Rb2NaCaF6 in Fm-3m, cubic, at 12 GPa by HSE06 (remark: without LO-TO splitting) -> highest zone-center phonon 545 cm-1
ordered Sn0.125Si0.875 in Pmm2, orthorhombic by GW (G0W0@HSE06) -> calculated band gap 0.99 eV